DFT results

At the one-shot HSE06 on r2SCAN+rVV10 orbitals and geometries level, a T-phase (P42/nmc) HfO₂ (110) film with 12 layers of metal ions and vacuum on both sides (indexed on a 3.6 × 3.6 × 5.2 Å cell, bare) (remark: not checked against measurements) shows a ΔE_bulk of the parent phase relative to the m-phase (P21/c) of 155.5 meV per cation.

At the PBEsol on r2SCAN+rVV10 geometries level, a freestanding ZrO₂ membrane with (001) faces and 6 cation layers, derived from the centrosymmetric Pbcn polymorph (indexed on a 5.0 × 5.6 × 5.2 Å cell, bare) (remark: not checked against measurements) shows a ΔE_bulk of the parent phase relative to the m-phase (P21/c) of 159.5 meV per cation.